Calculated properties

HSE06@PBE predicts that a 2D sheet of ordered AlSe0.75S0.25 has a conduction band minimum below the vacuum level of 3.61 eV.